[HSE06] alpha-quartz SiO2, Cu_Si center, charge +1, spin 2, about C2 symmetry, nucleus: Cu with 4 O at 1.74 to 1.99 Å, part of the defect and with the most spin (remark: transition-metal guests' couplings missed their lab check; a lower, rearranged state exists; the orbital term is left out, and may be large): axial ⁶³Cu hyperfine coupling b (A∥ = a + 2b) = 76.5 MHz